Calculated properties

When the Li3Ca2 (1 1 1) surface (No. 43) is calculated with RPBE (remark: on the Li2Ca side of (111), N next to Ca and Li, H to Li), the activation barrier E_a for dissociating gaseous NH3 on the surface, calculated with the RPBE functional is 0.37 eV, the dissociation barrier of adsorbed NH3 (RPBE) is 1.00 eV and the NH3 dissociation TS energy (RPBE) is 0.372 eV.